First-principles data

With PET-OMat-S (machine-learned potential), we obtain for MnPdPt3Zn3 in #47 a bulk modulus K of 161 GPa.
Calculations on Vac_S^0 in USiS in #129 (24-atom simulation cell) with r2SCAN yield an average DOS within approximately ±0.4 eV of the Fermi level of 0.895 states/eV per atom, a DOS spin polarization near EF of 56.76 %, a M_tot per cell of 17.2 μ_B and a largest local magnetic moment (spin contribution) of 2.170 μ_B.